Computed values

| formula | symmetry | system | method | remark | atomic RMSD from ideal lattice sites [Å] | largest principal strain against the perfect crystal at equal volume (in any cell, uncertain by up to 2 points) [%] |
|---|---|---|---|---|---|---|
| OsAl | Pm-3m | antisite disorder, long-range order parameter 0.00, where 1 is ordered and 0 random | GGA-PBEsol | the lattice partly rebuilt itself on relaxing; a cell changed shape, which a film might not allow | 0.46 | 10.5 |
| Pd2Si | P-62m | chemical (antisite) disorder, long-range order parameter 0.90, where 1 is ordered and 0 random | GGA-PBEsol | part may come from the host's own distortion; a cell changed shape, which a film might not allow | 0.43 | 4.2 |
| AlMo3 | Pm-3n | random distribution of Mo on the Al sublattice, 12.0 per 100 lattice sites, or 48% of the Al sites | GGA-PBEsol | - | 0.02 | 0.1 |
| W2N | I4_1/amd | random distribution of nitrogen vacancies, 12.0 per 100 lattice sites, or 36% of the N sites | GGA-PBEsol | - | 0.11 | 1.3 |